Simulation summary

| compound | symmetry | case | method | remark | result |
|---|---|---|---|---|---|
| orthorhombic ordered In0.4Ga0.6As | #44 | +1% biaxial strain in the (001) plane | DFT (r2SCAN) | - | energy difference ΔE with respect to the unstrained lattice 1.483 meV atom⁻¹; ⟨σ∥⟩ (tension positive) 0.999 GPa |
| orthorhombic ZrPdSi | #62 | +1.5% biaxial strain in the (001) plane | hybrid DFT (HSE06) | - | energy difference ΔE with respect to the unstrained lattice 7.438 meV atom⁻¹; ⟨σ∥⟩ (tension positive) 4.793 GPa |
| rhombohedral cadmium(II) sulfide | #160 | +3% uniaxial strain along [1-100], other dimensions held | Stillinger-Weber (force field) | - | energy difference ΔE with respect to the unstrained lattice 7.920 meV atom⁻¹; uniaxial stress (+ tensile, − compressive) 3.359 GPa |
| orthorhombic tetraindium triselenide | #58 | +1.8% shear strain between [010] and [001] | DFT (r2SCAN) | - | energy difference ΔE with respect to the unstrained lattice 0.679 meV atom⁻¹; shearing stress (τ) 0.421 GPa |
| hexagonal Ti3Co2Au3 | #189 | +1.12% shear strain between [11-20] and [0001] | MACE-MPA-0 (machine-learned potential) | - | energy difference ΔE with respect to the unstrained lattice 0.288 meV atom⁻¹; shearing stress (τ) 0.540 GPa |
| stannite Cu2CdGeSe4 | I-42m | +2% biaxial strain in the (001) plane | DFT (r2SCAN) | - | energy difference ΔE with respect to the unstrained lattice 3.778 meV atom⁻¹; ⟨σ∥⟩ (tension positive) 1.330 GPa |
| monoclinic tetrathiafulvalene (C6H4S4) | - | +1.5% biaxial strain in the (001) plane | PET-OMAD-S+D3(BJ) (machine-learned potential) | - | energy difference ΔE with respect to the unstrained lattice 0.455 meV atom⁻¹; ⟨σ∥⟩ (tension positive) 0.356 GPa |
| ZrSnSSe3 | - | two-dimensional structure, +2% uniaxial strain in its plane, at right angles to a shortest lattice vector, other dimensions held | DFT-LDA | - | energy difference ΔE with respect to the unstrained lattice 2.609 meV atom⁻¹; 2D uniaxial stress σ (positive in tension) 1.061 N/m |
| orthorhombic Nb5Cr | #65 | -2% biaxial strain in the (001) plane | SevenNet-l3i5 (machine-learned potential) | - | energy difference ΔE with respect to the unstrained lattice 7.006 meV atom⁻¹; ⟨σ∥⟩ (tension positive) -3.148 GPa |
| monoclinic AgCu2Al | #6 | +1.2% uniaxial strain along [010] | DFT (r2SCAN) | doubtful | energy difference ΔE with respect to the unstrained lattice 0.374 meV atom⁻¹ |
| ZrTi7N4 | Amm2 | +1.6% uniaxial strain along [100] | PET-OMat-S (machine-learned potential) | - | energy difference ΔE with respect to the unstrained lattice 3.323 meV atom⁻¹; uniaxial stress (+ tensile, − compressive) 5.092 GPa |
| β-mercuric sulfide | - | +1.5% biaxial strain in the (001) plane, other dimensions held | MACE-MPA-0 (machine-learned potential) | - | energy difference ΔE with respect to the unstrained lattice 3.733 meV atom⁻¹; ⟨σ∥⟩ (tension positive) 1.421 GPa |